{"formula": "tetragonal Co₃Ga₂Sn", "sg": "P4/nmm", "xc": "r2SCAN meta-GGA", "maximum local magnetic moment [μ_B]": 1.04, "volume magnetization μ_0M [T]": 0.00, "absolute spin polarisation at the Fermi level [%]": 0.00, "energy advantage of parallel spin alignment over the best alternative arrangement [meV per magnetic atom]": -51.4}
{"formula": "orthorhombic VCrP", "sg": "Pnma", "xc": "r2SCAN+rVV10", "maximum local magnetic moment [μ_B]": 1.73, "volume magnetization μ_0M [T]": 0.00, "absolute spin polarisation at the Fermi level [%]": 0.00, "energy advantage of parallel spin alignment over the best alternative arrangement [meV per magnetic atom]": -13}
{"formula": "RhTaVO6", "sg": "P42nm", "xc": "r2SCAN+U", "maximum local magnetic moment [μ_B]": 0.85, "volume magnetization μ_0M [T]": 0.00, "energy advantage of parallel spin alignment over the best alternative arrangement [meV per magnetic atom]": -7}
{"formula": "trigonal Ac₃FeAl₂O₉", "sg": "P3̄m1", "xc": "HSE06 hybrid DFT", "maximum local magnetic moment [μ_B]": 4.02, "volume magnetization μ_0M [T]": 0.00, "energy advantage of parallel spin alignment over the best alternative arrangement [meV per magnetic atom]": -7}
{"formula": "tetragonal Mn₂AgAl", "sg": "P4/mmm", "xc": "r2SCAN meta-GGA", "maximum local magnetic moment [μ_B]": 3.87, "volume magnetization μ_0M [T]": 0.00, "absolute spin polarisation at the Fermi level [%]": 0.00, "energy advantage of parallel spin alignment over the best alternative arrangement [meV per magnetic atom]": -87}
{"formula": "orthorhombic HgVO₃", "sg": "Pnma", "xc": "r2SCAN+U", "maximum local magnetic moment [μ_B]": 0.80, "volume magnetization μ_0M [T]": 0.00, "energy advantage of parallel spin alignment over the best alternative arrangement [meV per magnetic atom]": -8.2}
{"formula": "orthorhombic CoIr₂", "sg": "Immm", "xc": "r2SCAN meta-GGA", "remark": "the magnetic order is undecided", "maximum local magnetic moment [μ_B]": 1.77, "volume magnetization μ_0M [T]": 0.48, "absolute spin polarisation at the Fermi level [%]": 1, "energy advantage of parallel spin alignment over the best alternative arrangement [meV per magnetic atom]": 0.0}
{"formula": "La5Sn3Se", "sg": "P63/mcm", "xc": "r2SCAN+rVV10", "maximum local magnetic moment [μ_B]": 0.17, "volume magnetization μ_0M [T]": 0.04, "absolute spin polarisation at the Fermi level [%]": 76, "energy advantage of parallel spin alignment over the best alternative arrangement [meV per magnetic atom]": 13}
{"formula": "orthorhombic Ti₁₁Si₆Te₂", "sg": "Cmce", "xc": "r2SCAN meta-GGA", "remark": "the magnetic order is undecided", "maximum local magnetic moment [μ_B]": 0.18, "volume magnetization μ_0M [T]": 0.00, "absolute spin polarisation at the Fermi level [%]": 0.00, "energy advantage of parallel spin alignment over the best alternative arrangement [meV per magnetic atom]": -2}
{"formula": "Pt2CoGa", "sg": "I4/mmm", "xc": "r2SCAN meta-GGA", "maximum local magnetic moment [μ_B]": 2.04, "volume magnetization μ_0M [T]": 0.46, "absolute spin polarisation at the Fermi level [%]": 7, "energy advantage of parallel spin alignment over the best alternative arrangement [meV per magnetic atom]": 94}
{"formula": "trigonal TlBi₆FeGe₄Te₁₈", "sg": "P3̄m1", "xc": "r2SCAN+rVV10", "maximum local magnetic moment [μ_B]": 2.57, "volume magnetization μ_0M [T]": 0.00, "absolute spin polarisation at the Fermi level [%]": 0.00, "energy advantage of parallel spin alignment over the best alternative arrangement [meV per magnetic atom]": -4}
{"formula": "FeSb2", "sg": "Pnnm", "xc": "r2SCAN meta-GGA", "maximum local magnetic moment [μ_B]": 2.09, "volume magnetization μ_0M [T]": 0.00, "absolute spin polarisation at the Fermi level [%]": 0.00, "energy advantage of parallel spin alignment over the best alternative arrangement [meV per magnetic atom]": -15}
{"formula": "rhombohedral Ti₂MnFe₃Si₂", "sg": "R3m", "xc": "r2SCAN meta-GGA", "maximum local magnetic moment [μ_B]": 0.84, "volume magnetization μ_0M [T]": 0.13, "absolute spin polarisation at the Fermi level [%]": 97, "energy advantage of parallel spin alignment over the best alternative arrangement [meV per magnetic atom]": 5}
{"formula": "hexagonal ordered ZrFeGe₀.₅Si₀.₅", "sg": "P6̄", "xc": "r2SCAN meta-GGA", "maximum local magnetic moment [μ_B]": 2.39, "volume magnetization μ_0M [T]": 0.00, "absolute spin polarisation at the Fermi level [%]": 0.00, "energy advantage of parallel spin alignment over the best alternative arrangement [meV per magnetic atom]": -72}
{"formula": "cubic SrLaMnAlO₆", "sg": "F4̄3m", "xc": "GGA-PBEsol", "maximum local magnetic moment [μ_B]": 2.28, "volume magnetization μ_0M [T]": 0.00, "energy advantage of parallel spin alignment over the best alternative arrangement [meV per magnetic atom]": -32}
{"formula": "rhombohedral FeNiAl₂", "sg": "R3̄m", "xc": "r2SCAN meta-GGA", "maximum local magnetic moment [μ_B]": 1.29, "volume magnetization μ_0M [T]": 0.00, "absolute spin polarisation at the Fermi level [%]": 0.00, "energy advantage of parallel spin alignment over the best alternative arrangement [meV per magnetic atom]": -98.4}